We ran r2SCAN with spin–orbit coupling on YAgSb2 [P4/nmm] (r2SCAN structure) and found that its ⟨v$_{F}$⟩ is 9.23 ×10⁵ m/s.
When B1 yttrium monoselenide (r2SCAN structure) is calculated with GGA-PBEsol (remark: the lattice has imaginary phonons at 295 K in one or more functionals), the ⟨v$_{F}$⟩ is 8.75 ×10⁵ m/s.
When La7Pd3 [P63mc] (r2SCAN structure) is calculated with GGA-PBEsol, the ⟨v$_{F}$⟩ is 1.90 ×10⁵ m/s.
When Rh$_{3}$P$_{2}$ [P$\bar{4}$m2, #115] (r2SCAN structure) is calculated with r²SCAN (remark: the lattice has imaginary phonons at 295 K in one or more functionals), the ⟨v$_{F}$⟩ is 4.28 ×10⁵ m/s.
When Lu$_{2}$Zn$_{17}$ [R$\bar{3}$m, #166] (r2SCAN structure) is calculated with LAK, the ⟨v$_{F}$⟩ is 8.00 ×10⁵ m/s.
We ran r²SCAN on Cu2Al3 [P-3m1] (r2SCAN structure) and found that its ⟨v$_{F}$⟩ is 10.9 ×10⁵ m/s.
We ran GGA-PBEsol on titanium phosphide (TiP) [P6$_{3}$/mmc, #194] (r2SCAN structure) and found that its ⟨v$_{F}$⟩ is 3.66 ×10⁵ m/s.
We ran LAK on ζ′-Au$_{5}$Sn (r2SCAN structure) and found that its ⟨v$_{F}$⟩ is 11.6 ×10⁵ m/s.
When L12 TaRh$_{3}$ [Pm$\bar{3}$m, #221] (r2SCAN structure) is calculated with r²SCAN, the ⟨v$_{F}$⟩ is 6.47 ×10⁵ m/s.
We ran r²SCAN on La$_{3}$ZrSb$_{5}$ [P6$_{3}$/mcm, #193] (r2SCAN structure) (remark: without dispersion, so weakly bound layers or chains may lie too far apart) and found that its ⟨v$_{F}$⟩ is 6.73 ×10⁵ m/s.
We ran LAK on Li$_{2}$MgPb [Fm$\bar{3}$m, #225] (r2SCAN structure) and found that its ⟨v$_{F}$⟩ is 10.1 ×10⁵ m/s.
We ran r²SCAN on rutile-type osmium dioxide (r2SCAN structure) and found that its ⟨v$_{F}$⟩ is 4.05 ×10⁵ m/s.
We ran LAK on HfVP [Pnma] (r2SCAN structure, axes b < a < c) and found that its ⟨v$_{F}$⟩ is 3.71 ×10⁵ m/s.
When NaCu$_{4}$S$_{4}$ [P$\bar{3}$m1, #164] (r2SCAN structure) is calculated with HSE, the ⟨v$_{F}$⟩ is 5.49 ×10⁵ m/s.
When LaRh$_{2}$B$_{2}$C [I4/mmm, #139] (r2SCAN structure) is calculated with HSE, the ⟨v$_{F}$⟩ is 7.12 ×10⁵ m/s.
When Rb$_{2}$Au$_{3}$ [Immm, #71] (r2SCAN structure, axes a < b < c) is calculated with GGA-PBEsol, the ⟨v$_{F}$⟩ is 9.53 ×10⁵ m/s.
We ran LAK on AuTl2 [I4/mcm] (r2SCAN structure) and found that its ⟨v$_{F}$⟩ is 9.35 ×10⁵ m/s.
We ran HSE on CaCo$_{2}$Si$_{2}$ [I4/mmm, #139] (r2SCAN structure) and found that its ⟨v$_{F}$⟩ is 7.70 ×10⁵ m/s.
We ran LAK on Y$_{2}$CuGe$_{6}$ [Amm2, #38] (r2SCAN structure, axes b < a < c) and found that its ⟨v$_{F}$⟩ is 8.08 ×10⁵ m/s.
We ran HSE on V$_{2}$CAs [P6$_{3}$/mmc, #194] (r2SCAN structure) and found that its ⟨v$_{F}$⟩ is 5.06 ×10⁵ m/s.
We ran HSE on TiSnSb [Fddd] (r2SCAN structure, axes a < b < c) and found that its ⟨v$_{F}$⟩ is 5.71 ×10⁵ m/s.
We ran GGA-PBEsol on Y$_{4}$RuCd [F$\bar{4}$3m, #216] (r2SCAN structure) and found that its ⟨v$_{F}$⟩ is 1.11 ×10⁵ m/s.
We ran LAK on BiRe$_{2}$O$_{6}$ [C2/c, #15] (r2SCAN structure, axes b < c < a) and found that its ⟨v$_{F}$⟩ is 3.48 ×10⁵ m/s.
We ran LAK on La$_{2}$Zn$_{5}$Sn [Cmcm, #63] (r2SCAN structure, axes a < c < b) and found that its ⟨v$_{F}$⟩ is 4.29 ×10⁵ m/s.
We ran r2SCAN with spin–orbit coupling on HfIrSn [P-62m] (r2SCAN structure) and found that its ⟨v$_{F}$⟩ is 6.38 ×10⁵ m/s.
We ran r²SCAN on LaPdTl [P$\bar{6}$2m, #189] (r2SCAN structure) and found that its ⟨v$_{F}$⟩ is 4.07 ×10⁵ m/s.
When Bi4I [C2/m] (r2SCAN structure, axes b < c < a) is calculated with r²SCAN (remark: without dispersion, so weakly bound layers or chains may lie too far apart), the ⟨v$_{F}$⟩ is 4.72 ×10⁵ m/s.
We ran HSE on rock-salt ScBi [Fm-3m] (r2SCAN structure) (remark: without dispersion, so weakly bound layers or chains may lie too far apart) and found that its ⟨v$_{F}$⟩ is 7.59 ×10⁵ m/s.
When LaRu2Al2B [P4/mmm] (r2SCAN structure) is calculated with r²SCAN, the ⟨v$_{F}$⟩ is 4.60 ×10⁵ m/s.
When L21 Ni$_{2}$ZrGa (r2SCAN structure) is calculated with r2SCAN with spin–orbit coupling (remark: the lattice has imaginary phonons at 295 K in one or more functionals), the ⟨v$_{F}$⟩ is 3.64 ×10⁵ m/s.
When Hf3Ni4Ge4 [Immm] (r2SCAN structure, axes a < b < c) is calculated with HSE, the ⟨v$_{F}$⟩ is 4.60 ×10⁵ m/s.
When D022 NbPd$_{3}$ [I4/mmm, #139] (r2SCAN structure) is calculated with r²SCAN, the ⟨v$_{F}$⟩ is 5.59 ×10⁵ m/s.